| Crystal | Symmetry | Method | NN V–O separation [Å] | NN Te–O separation [Å] | NN Sr–O separation [Å] |
|---|---|---|---|---|---|
| Sr₇V₄Te₁₂O₄₁ | P-1, #2 | r2SCAN meta-GGA | 1.63 | 1.84 | 2.44 |